Simulation summary

Task: estimate the r2SCAN+rVV10 result for Fe5Co2Ni5 (C2/m, #12) (remark: doubtful: it includes the strain energy of another functional's geometry).
Answer: energy of formation -0.06 eV/atom

Q: What does HSE06+D3(BJ) give for C14H8ClNO2 (P212121, #19) (3 GPa)?
A: The theoretical smallest direct gap is 2.685 eV.

Q: What does CHGNet 0.3.0 (machine-learned potential) give for BaCoNi3O8 (R-3m, #166)?
A: The shear modulus (Hill average) is 20.19 GPa, the Young's modulus (Hill average) is 55.32 GPa, the elastic constant C11 is 138.5 GPa, the elastic constant C12 is 69.68 GPa, the elastic constant C13 is 38.26 GPa and the elastic constant C33 is 93.58 GPa.

Task: estimate the r2SCAN result for yttrium oxytelluride (I4/mmm, #139) (+1% (110) biaxial strain).
Answer: hole mass (harmonic mean over directions) 0.442 m_e, energy relative to the unstrained cell 2.078 meV/atom and mean in-plane stress, positive in tension 1.706 GPa